DFT results

r2SCAN with semicore states predicts that an O atom (bonded to 3 Ga at 1.83 to 1.96 Å) in amorphous gallium zinc oxide with an atomic Ga:Zn ratio of 2:1 (pristine structure from quench run 6) (remark: such values missed their lab check; a learned potential made the glass) has a ¹⁷O quadrupolar coupling constant C_Q of 5.53 MHz. HSE06 on r2SCAN+rVV10 geometries gives polar Pca2₁ ZrO2 with cation-site fractions of 3.12% Ge and 3.12% Ce (fully relaxed, single Zr30GeCeO64 SQS) (remark: not checked against measurements) a calculated E_g (counting any defect levels) of 3.99 eV. HSE06 on r2SCAN geometries predicts that an In atom (bonded to 6 O; to 5 O without the defect; 3.74 Å from the defect) at an O vacancy holding one H (charge +1; as H on metal; the missing O was bonded to 3 Ga; nearest metals Ga at 1.5 Å, Ga at 1.9 Å, Ga at 3.4 Å, Ga at 3.6 Å and Ga at 3.6 Å) in amorphous indium gallium oxide with an atomic In:Ga ratio of 1:5 (remark: such values missed their lab check, which had only other elements; a learned potential made the glass; includes a lasting rearrangement of the glass) has an indium-115 quadrupolar coupling C_Q of 211 MHz. transition-state theory on r2SCAN+rVV10 gives an isolated Nb adatom at the A step of stepped Ag(111) (square microfacet) (remark: this method missed its lab check on barriers; the adatom is metastable, as it's lower once it enters or rearranges the surface; the prefactor is assumed, and may be tenfold off; only a scale, as the barrier is under 3 kT) a step-edge exchange rate per path for adatom descent at 250 °C of 8.3e+10 s⁻¹ and a step-edge exchange rate per path for adatom descent at 400 °C of 1.5e+11 s⁻¹. DFT-LDA predicts that wurtzite GaN with Zn on 25% of the cation sites and Ge on 25% of the cation sites (stress-free, one quasi-random Ga24Zn12Ge12N48 cell, single domain) (remark: not checked against measurements) has a 33 component of the piezoelectric stress tensor e of 0.72 C/m², a 31 component of the piezoelectric stress tensor e of -0.42 C/m², a 15 component of the piezoelectric stress tensor e of -0.30 C/m² and an effective piezoelectric stress coefficient e31,f of a clamped film of -0.61 C/m². HSE06 hybrid DFT predicts that the Ge–O complex (Ge_Si–O_i) in low quartz (SiO2) (lowest formation energy configuration for each q) (remark: the supercell may bias an open shell's anisotropy; not checked against measurements) has a CTL (-1/-2) referenced to the valence band edge, cell volume changed hydrostatically by -1.5% of 4.344 eV, a CTL (-1/-2) referenced to the valence band edge, cell volume changed hydrostatically by +1.5% of 4.203 eV, an ε(-1/-2) − E_VBM at -2% biaxial (001) strain of 4.580 eV, an ε(-1/-2) − E_VBM for the lowest-energy orientation under [100] uniaxial stress at -1% strain of 4.349 eV and an ε(-1/-2) − E_VBM for the lowest-energy orientation under [100] uniaxial stress at +1% strain of 4.191 eV. r2SCAN on HSE06 geometries predicts that Zn-site Tc in wurtzite ZnO (#186) (charge +3, spin 1, about C3v symmetry, nucleus: Tc with 5 O at 1.83 to 2.11 Å, part of the defect and with the most spin) (remark: not checked against measurements) has a quadrupole coupling constant C_Q of ⁹⁹Tc of 41.0 MHz. B2GP-PLYP-D3(BJ)//ωB97X-D3(BJ) gives the gas-phase dissociation IrCp(CO)(thf) → IrCp(CO) + THF (thf: tetrahydrofuran) (remark: not checked against measurements; a ground state's spin is unsure) a BDE(0 K) of 1.39 eV. optB88-vdW//rev-vdW-DF2 gives the reaction RhCp(CO)* → Rh(CO)* + (Cp)* on Rh(100) (remark: the same calculation in rev-vdW-DF2 missed its lab check; a ligand is bound by another atom than usual; an adsorbate's ring lies on the surface, and has nearly left its metal) an E_TS − E_IS, with the adsorbed reactant as initial state of 0.53 eV. PW6B95-D3(BJ)//ωB97X-D3(BJ) gives the reactant complex of the gas-phase abstraction TiBr4 + GeH3 → TiBr3 + GeH3Br (doublet) (remark: not checked against measurements) an enthalpy at 298 K with respect to the infinitely separated reactants of -8.6 kJ mol⁻¹. LAK on r2SCAN geometries predicts that an H atom (of a hydroxyl; nearest O at 1.000 and 1.53 Å; its O has Ga at 1.90 Å (which has 5 O), Ga at 2.04 Å (6 O)) at interstitial H (charge -1; as a hydroxyl; nearest metals Ga at 2.4 Å, Ga at 2.4 Å, Ga at 2.6 Å, Ga at 2.6 Å and Ga at 2.6 Å) in Ga2O3 with an amorphous structure (remark: such values missed their lab check, which had only other elements; a learned potential made the glass; metals trap two of the electrons; includes a lasting rearrangement of the glass) has a ²H quadrupolar coupling constant (C_Q) of 0.176 MHz and an electric-field-gradient (EFG) asymmetry η of 0.03. r2SCAN+rVV10//rev-vdW-DF2 predicts that CH3CHCHC(ads) → CH3CCHC(ads) + H(ads) on the Ir(100) surface (remark: the same calculation in rev-vdW-DF2 missed its lab check) has an E_TS − E_IS, with the adsorbed reactant as initial state of 0.59 eV.